When a tellurium substitutional on silicon in Ca3SiO (space group Imma) (1 of 6 replaced) is calculated with DFT (LDA), the calculated gap between filled and empty levels is 0.000 eV.
When a niobium substitutional on silicon in HP3-SiS2 (1 of 8 replaced) is calculated with LDA+U, the calculated gap between filled and empty levels is 0.209 eV.
When a neutral cadmium antisite on the tellurium site (site 1 of 3) in CdHg6SeTe6 (space group Imm2) (28 atoms/cell) is calculated with hybrid DFT (HSE06), the calculated gap between filled and empty levels is 0.000 eV.
We ran DSH on a molybdenum substitutional on vanadium (5-fold site) in Ba2V2O7 (space group P-1) (1 of 8 replaced) and found that its calculated gap between filled and empty levels is 4.048 eV, its net spin moment of the cell is 1 μB and its largest spin moment on one atom is 0.523 μB.
We ran SG4 on In8As7Sb (space group P-4m2) and found that its calculated gap between filled and empty levels is 0.000 eV.
We ran DFT (PBEsol) on a neutral sulfur antisite on the lead site (site 1 of 4) in Pb4Sn3S5Se2 (space group Cm) (42 atoms/cell) and found that its calculated gap between filled and empty levels is 0.000 eV.
When the neutral nitrogen vacancy (site 4 of 5) in ordered Sc0.6In0.2Ga0.2N (space group R3m) (40 atoms/cell) is calculated with WC, the calculated gap between filled and empty levels is 0.000 eV.
We ran BEEF-vdW on a bromine substitutional on oxygen (5-fold site) in Cd2SnO4 (space group Pbam) (6.25% Br-doped) and found that its calculated gap between filled and empty levels is 0.000 eV.